Computed values

| Crystal | Space group | Theory | Shear modulus [GPa] | Young's modulus [GPa] |
|---|---|---|---|---|
| SrRhSn4 | Cmcm | r2SCAN+rVV10 | 22 | 59 |